{"compound": "monoclinic ZrO₂", "space_group": "P2₁/c", "system": "complex formed by a missing O atom and substitutional Sr on the Zr site, charge -1, spin 1/2, on the O site with 3 Zr at a mean 2.09 Å, about C1 symmetry, nucleus: Zr with 7 O at 2.04 to 2.29 Å, 3.53 Å from the atom with the most spin", "method": "hybrid DFT (HSE06)", "remark": "not checked against measurements", "quadrupolar coupling constant of ⁹¹Zr [MHz]": -22.4, "η_EFG": 0.66}
{"compound": "Al₂O₃ on (110) In₀.₅Ga₀.₅As", "system": "As atom (bonded to 1 Si at 2.42 Å, 1 Ga at 2.48 Å and 1 In at 2.67 Å; bonded to the added Si; 0.5 Å into the In0.5Ga0.5As from the interface) at a Ga dangling bond (backed by three As) with Si in place of the Ga (charge +1; spin moment 1 μB; 1.0 Å into the In0.5Ga0.5As from the interface) in a stack", "method": "PBEsol ΔSCF on HSE06 geometries", "remark": "atoms' shifts narrowly missed their lab check; one small model of the interface; the alloy is an ordered stand-in; the mean of any spin-split line", "As 3d core-level shift (CLS) from the mean binding energy inside the In₀.₅Ga₀.₅As in the absence of the defect [eV]": 0.26}
{"compound": "bare ZnO(101̄0) in the wurtzite structure", "system": "ordered monolayer of the amine C4H11N (R-NH2 → RNH2*, R = butyl), coverage 3.98 molecules nm⁻², 2 per surface cell", "method": "BEEF-vdW on rev-vdW-DF2 geometries", "remark": "this kind of calculation missed its lab check; such changes were mostly too negative", "coating-induced work function change Δφ from the vacuum level shift under flat-band conditions [eV]": -2.43}
{"compound": "the aqueous cleavage of the Ge-O bond of Ge(OH)3-OGe(OH)3 (a cluster model of GeO2) by H3PO4", "system": "2 further explicit waters, etchant at 1 mol/L, an alternative to the lowest path found, associative path", "method": "ωB97M-V/SMD//B3LYP-D4", "remark": "this method missed its lab check", "Δ‡G at 25 °C (greatest increase from the reactants or any preceding local minimum) [kJ/mol]": 38.9}
{"compound": "NaCl-type CaO with 4 Sr substituted for Ca per 16 formula units", "system": "one quasi-random cell, stress-free, space group Fmm2, pseudocubic axes a ≤ b ≤ c", "method": "PBEsol on r2SCAN+rVV10 geometries", "remark": "this method missed its lab check", "electronic dielectric constant along a": 3.87, "ion-clamped dielectric constant along b": 3.87, "optical dielectric constant along the c axis": 3.86}
{"compound": "reaction Mo(CH2CHCH2)Cp(CO)2* → Mo(CH2CHCH2)(CO)2* + (Cp)* on Mo(110) precovered with 1.1 (Cp) per nm²", "system": "surface cell area 1.75 nm²", "method": "harmonic transition-state theory on optB88-vdW//rev-vdW-DF2", "remark": "the same calculation in rev-vdW-DF2 missed its lab check on clean surfaces' barriers; it may split as it lands; the saddle has no imaginary mode on a rigid slab; a lower path may have been missed; DFT didn't follow the whole path; may be too fast, as any rise to the separated fragments isn't counted", "log₁₀ of the forward rate constant kf (s⁻¹) at 200 °C": -6.1, "log₁₀ of the forward rate constant kf (s⁻¹) at 300 °C": -2.8, "log₁₀ of the forward rate constant kf (s⁻¹) at 400 °C": -0.4}
{"compound": "alpha-Al₂O₃", "space_group": "R3̄c", "system": "complex formed by a missing O atom and substitutional Ga on the Al site, total magnetization (μB): 0 for q = +2, 1 for q = +1, metastable minimum for q = +1", "method": "r2SCAN + one-dimensional multiphonon theory with HSE06 coupling", "remark": "one charge is never the lowest (negative U); other routes probably dominate; such values missed their lab check badly, and real capture can be far faster", "direct NMP electron capture cross section, 300 K, charge state +2 [cm²]": 3.3e-24}
{"compound": "Cu₂O(111) (clean surface)", "system": "O atom (bonded to C; accepting an H bond from O) of intact adsorbed hexafluoroacetylacetone (enol), 0.81 nm⁻² coverage", "method": "r2SCAN ΔSCF on r2SCAN+rVV10 geometries", "remark": "its lab check passed, but had no case like this; another termination may be more stable; the surface is metastable, as it has a lower form; includes a rearrangement of the slab; at best metastable, as a reacted form is lower; less sure, as electrons probably drifted into a level that the hole pulls down", "O 1s binding energy (referenced to the vacuum level of the adsorbate-free surface, calibrated to one measured line) [eV]": 536.23, "O 1s BE shift from the substrate signal [eV]": 0.49, "relaxation contribution to the O 1s chemical shift with respect to the substrate peak [eV]": 1.17}
{"compound": "the reaction Ru(cyclo[CCHCHCHCH])(C2H5)(CO)2* → Ru(C2H5)(CO)2* + cyclo[CCHCHCHCH]* on Ru(10-15)", "method": "harmonic transition-state theory on RPBE//rev-vdW-DF2", "remark": "an adsorbate's ring lies on the surface, and has nearly left its metal", "log₁₀ of the forward rate constant kf (s⁻¹) at 200 °C": 12.8, "log₁₀ of the forward rate constant kf (s⁻¹) at 300 °C": 12.9, "log₁₀ of the forward rate constant kf (s⁻¹) at 400 °C": 13.1}
{"compound": "a-InGaO (In:Ga = 2:1)", "system": "In atom (bonded to 6 O; 3.98 Å from the defect) at an O vacancy holding one H (charge -1; as H on metal; the missing O was bonded to 4 In; nearest metals In at 2.1 Å, In at 2.2 Å, In at 2.3 Å, In at 2.4 Å and Ga at 2.7 Å)", "method": "DFT (r2SCAN)", "remark": "not checked against measurements; a learned potential made the glass; it may ionize in a larger cell; metals trap two of the electrons, and in HSE06 such forms are almost never as stable as charge +1; without the cell's charged background, about 0.2 eV higher per unit of positive charge; with the core hole its sign may differ", "In 1s binding energy shift in the initial-state approximation, relative to the In mean in the pristine film [eV]": -0.14, "defect-induced initial-state shift in the In 1s binding energy of the same atom [eV]": -0.07}
{"compound": "dimerized Si(100) slab (2×1 reconstruction, one terminal H per dimer atom)", "system": "gain peak (mostly the antisymmetric C-H stretch of CH3 bonded to O; the higher in wavenumber of 2 such) in the infrared difference spectrum (after less before, reacting groups only, field normal to the surface, 20 cm-1 line width) of the step Si-H* + SiPh(OMe)3 → Si-SiPh(OMe)2* + MeOH, cell area 1.2 nm²", "method": "r2SCAN+rVV10", "remark": "not checked against measurements; the product may have lower forms", "IR intensity gained per cell (single-line equivalent at equal height) [km/mol]": 1.2}
{"compound": "otherwise bare Ge(001)-(2×1)", "system": "reaction CH3* + H* → CH4(g) (recombinative desorption) at facing atoms of two dimer rows (Ge-CH3 and Ge-H), 2.56 nm² surface cell", "method": "r2SCAN+rVV10", "remark": "this method missed its lab check on barriers", "activation barrier [eV]": 1.98, "Ea,rev (from adsorbed products) [eV]": 1.62}